* Ge2SSe2Te (P3m1): DFT (LDA) electronic DOS in a window of about ±0.2 eV centered on the Fermi energy 0.435 states/eV per atom
* SrPd2SiP (I4mm): hybrid DFT (HSE06) electronic DOS in a window of about ±0.2 eV centered on the Fermi energy 0.332 states/eV per atom, G_Hill 46.93 GPa, E_Hill 123.3 GPa, elastic stiffness c11 172.7 GPa, elastic stiffness c12 51.91 GPa, elastic stiffness c13 94.80 GPa
* Sr-Ag-La-In compound SrAgLaIn (P4mm): DFT-PBEsol electronic DOS in a window of about ±0.2 eV centered on the Fermi energy 0.761 states/eV per atom, G_Hill 17.63 GPa, E_Hill 46.22 GPa, elastic stiffness c11 53.44 GPa, elastic stiffness c12 29.17 GPa, elastic stiffness c13 37.13 GPa
* Y2Au3Si (R-3m): DFT-PBEsol electronic DOS in a window of about ±0.2 eV centered on the Fermi energy 0.629 states/eV per atom, G_Hill 43.82 GPa, E_Hill 117.2 GPa, elastic stiffness c11 184.2 GPa, elastic stiffness c12 98.00 GPa, elastic stiffness c13 84.45 GPa
* VCr3B2 (Fmm2): WC electronic DOS in a window of about ±0.2 eV centered on the Fermi energy 0.834 states/eV per atom
* hafnium ruthenium nitride (HfRuN) (P4/nmm): hybrid DFT (HSE06) electronic DOS in a window of about ±0.2 eV centered on the Fermi energy 0.368 states/eV per atom
* ordered Zr0.2Ti0.8C (I4/m): DFT-PBEsol electronic DOS in a window of about ±0.2 eV centered on the Fermi energy 0.149 states/eV per atom, G_Hill 178.2 GPa, E_Hill 434.2 GPa, elastic stiffness c11 516.8 GPa, elastic stiffness c12 135.6 GPa, elastic stiffness c13 120.2 GPa
* Sr2AuIn3 (Cm): TM electronic DOS in a window of about ±0.2 eV centered on the Fermi energy 0.488 states/eV per atom